Calculated properties

[r2SCAN meta-GGA] SrCa2Al in P4/mmm, No. 123, neutral aluminum monovacancy, pure-element reservoirs, 32-atom supercell: defect formation enthalpy ΔHf = 0.60 eV
[vdW-DF3-opt2] WTi3Mo2C6 in C2/m, (100) surface, 13.7 Å film: DOS within ~0.2 eV of EF = 0.402 states/eV per atom
[GGA-PBEsol] RbSb2 (110) in C2/m, No. 12, d_slab = 8.0 Å: electron affinity χ = 2.51 eV
[GGA-PBEsol] In10Sn4Bi in I4/m, No. 87, silicon atom occupying an indium lattice site (8-fold site), 1 out of 20: DOS within ~0.4 eV of EF = 0.457 states/eV per atom
[r2SCAN meta-GGA] Y3Pd3Ag2 in P63/mcm: lattice parameter a = 8.412 angstrom, lattice parameter c = 5.616 angstrom
[HSE03] Ir4Ni5 (110) in I4/mmm, No. 139, d_slab = 11.0 Å: calculated band gap = 0.00 eV
[PET-OMAD-S (machine-learned potential)] Zr2NbPd in P4/mmm, No. 123 (remark: without LO-TO splitting): highest optical phonon frequency at Γ = 202 cm^-1
[HSE06 hybrid DFT] BaCaZn in P4/nmm, No. 129 (remark: doubtful: it includes the strain energy of another functional's geometry): heat of formation = -0.11 eV atom⁻¹
[r²SCAN+rVV10] Sr2ZnPBi (110) in Cmc2_1, No. 36, d_slab = 8.5 Å: ionization energy = 2.64 eV
[r²SCAN+rVV10] TaNb2WS8 in Pmm2, As substituting for S (next to 1 Nb and 2 Ta), 1 in 16: substitution energy = 2.46 eV
[HSE06 hybrid DFT] Ba2Zr2O5 in P4/mmm, Ca substituting for Ba (8-fold site), 1 in 8 (remark: doubtful: the k-points may have missed a band edge, or a crossing of bands): calculated HOMO-LUMO gap = 0.164 eV
[r2SCAN meta-GGA] RuPt3, (110) film, about 10 Å thick ({100} on the underlying cubic axes), with Ni for the outermost Pt (remark: doubtful): DOS within ~0.2 eV of EF = 1.084 states/eV per atom, near-EF spin polarization = -16.70 %, maximum local spin moment = 1.993 μ_B